Computed values

[DFT (r2SCAN)] BaPdAgSn2 (P4/nmm): g(EF) = 0.48 per eV per atom